We ran ωB97M-V//ωB97X-D3(BJ) on the gas-phase dissociative ionization e⁻ + RuF2(CO) → RuF(CO) + F⁺ + 2 e⁻ (remark: not checked against measurements) and found that its thermochemical threshold energy at 0 K is 21.72 eV.
We ran HSE06-D3(BJ)//r2SCAN+rVV10 on the reaction ethanedithiol → C2H5S2* + H* (by S-H scission, opening one of the surface's Si-O bonds; ethanedithiol = 1,2-ethanedithiol) on methyl-terminated amorphous SiO2 with residual OH (2.8 Si-CH3 and 1.4 OH per nm²), a model of SiOCH (1.45 nm² supercell) (remark: not checked against measurements; one patch of a glass that a learned potential made; the slab may have a lower form) and found that its reaction energy (from the separated reactants to the adsorbed products) is -0.56 eV.
We ran HSE06 on r2SCAN geometries on an In atom (neighbours O at 2.13, 2.14, 2.18, 2.23, 2.24 and 2.26 Å; nearest metal Ga at 3.04 Å; 4.94 Å from the defect) at an O vacancy (charge +1; the missing O was bonded to 2 In and 1 Ga; nearest metals Ga at 1.8 Å, In at 2.4 Å, In at 3.0 Å, Zn at 3.1 Å and In at 3.4 Å) in InGaZnO4 in a low-density amorphous state at 5.53 g/cm³ (remark: not checked against measurements; a learned potential made the glass; it may ionize in a larger cell; this method's Ga and In couplings were 30 to 70% too small in two measured radicals; the isotropic part lacks core polarization; this form is never the stable one in HSE06) and found that its isotropic ¹¹⁵In hyperfine coupling is 133 MHz, its principal ¹¹⁵In hyperfine value (smallest in size) is 130 MHz, its principal ¹¹⁵In hyperfine value (middle in size) is 130 MHz and its principal ¹¹⁵In hyperfine value (largest in size) is 140 MHz.
We ran r2SCAN+rVV10 on the band of the bend of SiH bonded to Si (mixed with the bend of SiH bonded to three Si; one mode per cell) at the reacting site after the step SiH3* → SiH* + H2(g) (at two bonded surface atoms (Si-SiH3 and Si-H)) on H/Si(110) (H-capped everywhere but the reacting site) (cell area 1.3 nm²) (remark: the product may have lower forms) and found that its share of the named motion in the band is 56 %.
We ran DFT (r2SCAN) on Zr hopping between interstitial positions in Ge (path: the lowest for long-range travel, charge +2) and found that its migration barrier is 1.56 eV.
We ran RPBE//r2SCAN+rVV10 on the reaction Si* + F* + HNMe2(g) → Si(NMe2)* + HF(g) at a top Si atom (originally bonded to 3 N and 1 F) on β-Si3N4(0001) at a coverage of 6.0 F nm⁻² plus 6.0 NH nm⁻² (1.50 nm² surface cell) (remark: not checked against measurements) and found that its reaction energy of the ligand's uptake is 1.52 eV.
We ran detailed balance with unit sticking on r2SCAN+rVV10//rev-vdW-DF2 on Al(dmap)Cl2 adsorbed on Al/Ni-terminated NiAl(110) (dmap: 1-dimethylamino-2-propoxide) (remark: the same calculation in rev-vdW-DF2 missed its lab check on binding energies; an adsorbate has partly split) and found that its log10 of the desorption rate constant in s⁻¹ (200 °C) is -1.2, its log10 of the desorption rate constant in s⁻¹ (300 °C) is 2.1 and its log10 of the desorption rate constant in s⁻¹ (400 °C) is 4.4.
We ran r2SCAN with HSE06 band edges on P on C's site in B4C (Cm) (on the 2a site with 6 B neighbours at a mean 1.74 Å, with the pure elements as reservoirs) (remark: not checked against measurements) and found that its formation energy with Fermi level in mid gap is 1.23 eV and its most stable charge with Fermi level in mid gap is 1 e.
When a freestanding 4.03-nm-thick (111)-oriented thin film of Ag (Fm-3m) (17 monolayers) is calculated with PBEsol on rescaled r2SCAN geometries (remark: not checked against measurements), the excess energy over the bulk crystal (0 K) is 0.052 eV/atom and the excess energy per nominal surface area (0 K) is 1.00 J/m².
We ran ωB97M-V//ωB97X-D3(BJ) on the reaction IrBr(g) → Ir(g) + Br(g) (remark: not checked against measurements; includes a large, rough spin-orbit shift) and found that its bond dissociation energy at 0 K is 3.05 eV.
When the reaction CFO* → CO* + F* on Rh(111) is calculated with harmonic transition-state theory on rev-vdW-DF2 (remark: this method missed its lab check on barriers; the saddle is mainly another motion than the bond's breaking), the log10 of the forward rate constant in s⁻¹ (200 °C) is 10.4, the log10 of the forward rate constant in s⁻¹ (300 °C) is 10.9, the log10 of the forward rate constant in s⁻¹ (400 °C) is 11.3 and the log10 of the backward rate constant in s⁻¹ (300 °C, per site at unit coverages) is 3.0.
We ran optB86b-vdW on r2SCAN geometries on a substitutional Ni impurity at the Zr site (NiZr) in ZrB2 (P6/mmm) (chemical potentials bounded by the elemental phases or spontaneous vacancy formation, competing compounds not considered) (remark: not checked against measurements; may not be converged with the cell's size) and found that its solution energy (Zr-rich, Ni from bulk Ni) is 4.60 eV and its solution energy (B-rich, Ni from bulk Ni) is 1.44 eV.
We ran transition-state theory on PBEsol with r2SCAN+rVV10's prefactor on an isolated Mo adatom at an In-alloyed close-packed step edge on Mo(110) (In in alternate edge sites) (remark: the same calculation in r2SCAN+rVV10 missed its lab check on barriers; the adatom is metastable, as it's lower once it enters or rearranges the surface; the added element's arrangement is assumed) and found that its rate per path of descending the step by a hop (25 °C) is 1.6e-27 s⁻¹, its rate per path of descending the step by a hop (100 °C) is 1.6e-19 s⁻¹, its rate per path of descending the step by a hop (250 °C) is 2.1e-10 s⁻¹ and its rate per path of descending the step by a hop (400 °C) is 2.3e-05 s⁻¹.
We ran HSE06 on r2SCAN geometries on an In atom (neighbours O at 2.15, 2.22, 2.25, 2.26, 2.28 and 2.31 Å; nearest metal In at 3.31 Å; 4.7 Å from the defect) at an O vacancy (charge +1; the missing O was bonded to 3 In and 1 Ga; nearest metals Ga at 1.9 Å, In at 2.1 Å, In at 2.4 Å, In at 2.5 Å and In at 3.7 Å) in amorphous indium-gallium oxide (3:1 In:Ga) (remark: not checked against measurements; a learned potential made the glass; this method's Ga and In couplings were 30 to 70% too small in two measured radicals; the isotropic part lacks core polarization; this form is never the stable one in HSE06) and found that its isotropic ¹¹⁵In hyperfine coupling is 100 MHz, its principal ¹¹⁵In hyperfine value (smallest in size) is 95.0 MHz, its principal ¹¹⁵In hyperfine value (middle in size) is 95.0 MHz and its principal ¹¹⁵In hyperfine value (largest in size) is 108 MHz.
We ran RPBE on rescaled r2SCAN geometries on a freestanding 2.99-nm-thick (0001)-oriented thin film of Ru (P6_3/mmc) (thickness: 14 atomic layers, top-side adsorbate: ordered N at 7.9 atoms/nm², temperature: 300 K, transport direction: [1-100]) (remark: not checked against measurements) and found that its ballistic conductance per width (Fermi level shifted by -0.2 eV) is 49.1 G₀/nm, its ballistic conductance per width (Fermi level shifted by -0.1 eV) is 50.3 G₀/nm, its ballistic conductance per width (Fermi level shifted by +0.1 eV) is 51.4 G₀/nm and its ballistic conductance per width (Fermi level shifted by +0.2 eV) is 52.7 G₀/nm.
When solid C4H16B2N2 (SMILES C[N+]1(C)[BH2-][N+](C)(C)[BH2-]1) (P-1 molecular crystal with 1 formula unit in the primitive unit cell) is calculated with rev-vdW-DF2 (remark: this method missed its lab check on differences between like compounds; probably too high, as the crystal has no thermal expansion or disorder), the sublimation entropy at 298 K and 1 bar is 182 J/(mol K).
When a substitutional Ge impurity at the Al site (GeAl) in alpha-Al2O3 (energetically preferred configuration in each charge state) is calculated with hybrid DFT (HSE06) (remark: not checked against measurements), the relaxation volume (charge +1, Fermi level at the valence band top) is 1.7 Å³, the relaxation volume (charge +1, Fermi level at the conduction band bottom) is 9.9 Å³, the slope of the formation energy with tensile biaxial strain in the (001) plane (charge +1, Fermi level at the valence band top) is 39 meV/% and the slope of the formation energy with tensile strain under uniaxial stress along [100] (charge +1, Fermi level at the valence band top) is 14 meV/%.
When an extra Ga atom in organosilicate glass (SiCOH) with two methyl groups to three Si (charge +1, Fermi level at mid-gap, mean over cells' lowest sites) is calculated with DD-PBE0 on r2SCAN geometries (remark: not checked against measurements; the glass is a bond-switching model), the solution energy (against a free Ga atom) is -1.80 eV.
When interstitial C in beta-Ga2O3 (C2/m) (charge +3, spin 1/2, about Cs symmetry, nucleus: Ga with 6 O at 1.87 to 2.16 Å, 2.56 Å from the atom with the most spin) is calculated with hybrid DFT (HSE06) (remark: this charge is never the stable one), the net spin on the atom (in its Voronoi cell) is 0.011 electrons, the net s spin on the atom (in its PAW sphere) is 0.006 electrons, the net p spin on the atom (in its PAW sphere) is 0.003 electrons and the net d spin on the atom (in its PAW sphere) is 0.001 electrons.
We ran r2SCAN+rVV10 on a freestanding (100)-oriented HfO2 thin film 6 cation layers thick, cut from the ferroelectric orthorhombic Pca2_1 phase (polar along c, 1 × (2 N in place of 3 O) on each face of the 25 Å² cell) (remark: not checked against measurements) and found that its mean cation Bader charge in cation layer 1 (counted from the surface, mean of both faces) is 2.44 e, its mean cation Bader charge in cation layer 2 (counted from the surface, mean of both faces) is 2.53 e and its mean cation Bader charge in cation layer 3 (counted from the surface, mean of both faces) is 2.66 e.
When the initial uptake of HfCl4 after the inhibitor butylphosphonic acid (100 Pa; a full layer wherever it stays) on Cu with native oxide, represented by Cu2O(100) bearing 5.6 bridging OH/nm², compared to a-SiO2 bearing 4.1 OH/nm² (at 10 Pa precursor) is calculated with transition-state theory on optB88-vdW//r2SCAN+rVV10 (no better than guessing on published processes) (remark: r2SCAN+rVV10 missed its lab check on sticking probabilities; first steps on ideal surfaces, not a film's selectivity; one patch of a glass that a learned potential made; the slab has a lower form; this approach missed its lab check on selectivity; uptake on SiO2 may be too high; uptake on oxidised Cu may be too low), the log10 of the uptake rate on oxidised Cu over that on SiO2 (150 °C) is -52.3, the log10 of the uptake rate on oxidised Cu over that on SiO2 (250 °C) is -43.1 and the log10 of the uptake rate on oxidised Cu over that on SiO2 (350 °C) is -36.8.
We ran PBEsol + SOC + Boltzmann transport on bcc W(100) roughened by a two-layer-high mound of about one monolayer of its own atoms (161 Å² surface cell) (remark: the same calculation in r2SCAN missed its lab check; the bare face reconstructs in this cell) and found that its diffuseness 1 - p of electron scattering (share of drift momentum lost, 0 if specular) is 0.823 and its added resistivity times thickness per surface of a thick film is 16.63 μΩ cm nm.
We ran rev-vdW-DF2 on an adlayer of CH3O on Pt(111) (1.29 nm² cell) and found that its work function (6.2 per nm²) is 4.70 eV, its mean Bader charge per adsorbate (6.2 per nm²) is -0.33 e, its work function (7.8 per nm²) is 4.61 eV, its mean Bader charge per adsorbate (7.8 per nm²) is -0.35 e, its work function (8.6 per nm²) is 4.59 eV and its mean Bader charge per adsorbate (8.6 per nm²) is -0.32 e.
We ran rev-vdW-DF2 on the elementary step Ti(cyclo[CCHCHCHCHCH])* → Ti* + cyclo[CCHCHCHCHCH]* over Al3Ti(110) with Al termination (remark: the saddle has no imaginary mode on a rigid slab; the program warned about an electronic state) and found that its Ti-C distance in the transition state (breaking bond) is 4.33 Å, its net Bader charge on the adsorbate in the transition state is -0.48 e and its zero-point correction to the forward barrier is 0.00 eV.